We ran DFT (PBE) on KLuAg₈Sb₄ (C2/m, #12) (under an applied pressure of 3 GPa) and found that its volume is 21.7 Å³/atom.

We ran r2SCAN+rVV10 on Pb₃Zr₂TiO₉ (Amm2, #38) ((100) biaxial strain, ε = -3%) and found that its volume is 13.3 Å³/atom.

We ran DFT (PBEsol) on TiSiC₂ (R3m, #160) and found that its volume is 11.6 Å³/atom.

When Ge₃SnTi₂O₉ (P4/mmm, #123) is calculated with DFT (PBE), the volume is 12.3 Å³/atom.